Q: What does r2SCAN give for InAlSe₂ [#15]?
A: The B0 is 20 GPa.